DFT results

Crystal  Space group  Method  Result
orthorhombic Cd2Au2O7  Imma, orthorhombic  r2SCAN meta-GGA  cell volume per atom 12.1 Å³ per atom
trigonal MgScHfN3  P3112, trigonal  r2SCAN meta-GGA  crystal density 7.14 g cm⁻³; energy relative to competing phases 2 meV/atom; cohesive energy 6.26 eV atom⁻¹
orthorhombic Ni11Ir24Sb  Pmmm, orthorhombic  r2SCAN meta-GGA  crystal density 18.65 g cm⁻³; energy relative to competing phases 72 meV/atom; cohesive energy 6.20 eV atom⁻¹; DOS(EF) 1.05 per eV per atom
orthorhombic Mg2In12Sn10PTe23 (010) surface  Imm2, orthorhombic  r²SCAN+rVV10  surface energy per unit area 0.38 J/m^2
rhombohedral YZr15O12N13 (0001) surface  R3, rhombohedral  r2SCAN meta-GGA  surface energy per unit area 1.41 J/m^2
orthorhombic LiSbO3  Pnna, orthorhombic  r2SCAN meta-GGA  energy gain upon hole self-trapping 0.62 eV; depth of the in-gap state of the self-trapped hole 1.88 eV
monoclinic SrCaHf2O6  P21/m, monoclinic  evGW0  theoretical energy band gap 6.94 eV
monoclinic TbCuSeS (100) surface  P21/c, monoclinic  r2SCAN meta-GGA  surface energy per unit area 0.80 J/m^2
cubic Zr4BN3  Pm-3m, cubic  r2SCAN meta-GGA  magnetization M 0.00 Bohr magnetons per atom
orthorhombic Cs2PtTe2 (110) surface  Immm, orthorhombic  r²SCAN+rVV10  surface energy per unit area 0.29 J/m^2
rhombohedral Ge2Sb2Te3  R-3m, rhombohedral  r²SCAN+rVV10  crystal density 6.49 g cm⁻³; energy relative to competing phases 89 meV/atom; cohesive energy 3.03 eV atom⁻¹; DOS(EF) 0.62 per eV per atom
orthorhombic CuGaTeSe (012) surface  I212121, orthorhombic  r²SCAN+rVV10  surface energy per unit area 0.56 J/m^2
AlSiCN  Pca21  HSE06 hybrid DFT  theoretical energy band gap 3.67 eV
monoclinic LiSmS2  C2/m, monoclinic  r²SCAN+rVV10  cell volume per atom 21.2 Å³ per atom
monoclinic LaY3Al4O12  Pm, monoclinic  HSE06 hybrid DFT  theoretical energy band gap 6.80 eV
monoclinic Ca11Al14O32  C2, monoclinic  DD-RSH-CAM  theoretical DD-RSH-CAM minimum direct gap minus fundamental gap 0.00 eV